Calculated properties

formula; space group; system; functional; remark; result
Al2Ru3Si; Cmmm; -; r2SCAN+rVV10; -; density of states within about 0.2 eV of the Fermi level 0.555 states/eV per atom
ThCr2Si2-type Co2LaSi2; -; -; PBEsol+SOC; -; density of states within about 0.2 eV of the Fermi level 0.780 states/eV per atom
Al3Ta2; C2/m; on the lattice of V2Al3; r2SCAN+SOC; -; density of states within about 0.2 eV of the Fermi level 0.361 states/eV per atom
TaVGe4; C2/m; -; DFT-PBEsol; -; density of states within about 0.2 eV of the Fermi level 0.352 states/eV per atom
CrCu5; Cmmm; -; DFT-r2SCAN; not the ground state; "density of states within about 0.2 eV of the Fermi level 0.402 states/eV per atom; spin polarisation near the Fermi level -4.94 %; largest spin moment on one atom 3.543 μB"
Pd2SSe; P-4m2; -; TM; -; "density of states within about 0.2 eV of the Fermi level 0.281 states/eV per atom; mean Fermi velocity 2.027 10⁵ m/s"
PdFe7; R-3m; -; SCAN+rVV10; -; "density of states within about 0.2 eV of the Fermi level 0.493 states/eV per atom; spin polarisation near the Fermi level -49.41 %; largest spin moment on one atom 2.963 μB"
Pd5Ag3; Cmmm; +1.6% uniaxial strain along [010]; HISS; -; "density of states within about 0.2 eV of the Fermi level 0.381 states/eV per atom; energy relative to the unstrained cell 1.110 meV/atom; uniaxial stress, positive in tension 1.575 GPa"
WNbCN; Pmma; on the lattice of TaNbCN; AM05; -; density of states within about 0.2 eV of the Fermi level 0.294 states/eV per atom
β-W-type InNb3; -; -; r2SCAN+SOC; -; density of states within about 0.2 eV of the Fermi level 1.478 states/eV per atom
NbCoSi2; P4/nmm; -; DFT-PBEsol; -; "density of states within about 0.2 eV of the Fermi level 0.518 states/eV per atom; shear modulus (Hill average) 125.5 GPa; Young's modulus (Hill average) 308.5 GPa; elastic constant C11 333.1 GPa; elastic constant C12 148.2 GPa; elastic constant C13 120.7 GPa"
InRh2Mg; Fm-3m; -; DFT-r2SCAN; -; "density of states within about 0.2 eV of the Fermi level 0.321 states/eV per atom; mean Fermi velocity 7.227 10⁵ m/s; Drude plasma energy (mean over directions) 5.588 eV; resistivity times mean free path, ρλ (mean over directions) 12.57 10⁻¹⁶ Ω m²"
MgAu2Ce; Fm-3m; -; WC; doubtful: the average over energy may be far from the value at the Fermi level itself, and can even change the other way; density of states within about 0.2 eV of the Fermi level 1.937 states/eV per atom
Sr2Si3Al5; P-4m2; -; WC; doubtful; density of states within about 0.2 eV of the Fermi level 0.419 states/eV per atom
TiInSi; Cmcm; -; DFT-r2SCAN; -; "density of states within about 0.2 eV of the Fermi level 0.442 states/eV per atom; Drude plasma energy (mean over directions) 4.301 eV; resistivity times mean free path, ρλ (mean over directions) 16.03 10⁻¹⁶ Ω m²"
CuCa; Cmcm; on the lattice of CaAu; DFT-r2SCAN; -; "density of states within about 0.2 eV of the Fermi level 0.519 states/eV per atom; mean Fermi velocity 5.869 10⁵ m/s"